At the r2SCAN+U level, MnV(PO4)2F2 in P-1 shows an elastic constant (C11) of 155 GPa, an elastic constant (C12) of 13.4 GPa, an elastic constant (C13) of 24.7 GPa, an elastic constant (C22) of 168 GPa, an elastic constant (C23) of 36.0 GPa and an elastic constant (C33) of 102 GPa.